DFT results

At the r2SCAN+rVV10 level, CdInSbTe in R3m (at 600 K) shows a third-order anharmonic force in classically sampled thermal configurations as a percent of the harmonic force of 30, a percentage of the inverse lifetime of heat-carrying phonons due to four-phonon collisions of 37 and a tunnelling contribution as a percentage of thermal conductivity of 4.
At the r2SCAN meta-GGA level, HgOHF in P212121, no. 19 shows a low-frequency dielectric constant of 9.